With HSE06, we obtain for HfV3C2N2 (P3m1) (lattice fixed to that of HfTa3C2N2) a density of states within about 0.2 eV of the Fermi level of 0.209 states/eV per atom, a spin polarisation near the Fermi level of 39.43 % and a largest spin moment on one atom of 1.649 μB. With r2SCAN, we obtain for Zr2C (R-3m) a volume of 17.3 Å³ per atom. Calculations on Zn2Sn (Fm-3m) with LDA+SOC yield a density of states within about 0.2 eV of the Fermi level of 0.289 states/eV per atom and a mean Fermi velocity of 10.79 10⁵ m/s. Calculations on ScCu4ZnAl2 (P4/mmm) with MACE-MPA-0 (machine-learned potential) yield a bulk modulus of 105 GPa. With SOGGA, we obtain for Fe2Ga (I4/mcm) a formation energy of 0.08 eV per atom. With r²SCAN+D3(BJ), we obtain for Sb2Se2Te (R3m) (uniaxial strain ε = -2.4% along [1-100]) (remark: without LO-TO splitting) a highest zone-center phonon of 199 cm⁻¹. With r2SCAN, we obtain for Ba3Sr3Te2Se4 (C2) a hole mass (harmonic mean over directions) of 0.480 m_e. With PET-OMAD-S (machine-learned potential), we obtain for Zr2InAs (R3m) a lowest optical phonon at the zone centre (negative if imaginary) of 84.64 cm⁻¹. With PBEsol, we obtain for NbMo2Cu (Ama2) a lowest optical phonon at the zone centre (negative if imaginary) of 55.09 cm⁻¹. With PET-OMAD-S (machine-learned potential), we obtain for MgCdSeS (Pmm2) (remark: without LO-TO splitting) a highest zone-center phonon of 265 cm⁻¹. Calculations on TaCoNi2 (Fmmm) with HSE12s (remark: doubtful: a missing or small moment may come from starting with too little spin, or none) yield a density of states within about 0.4 eV of the Fermi level of 0.411 states/eV per atom. Calculations on ZrSi5C6 (R3) with PBEsol yield a volume of 11.1 Å³ per atom.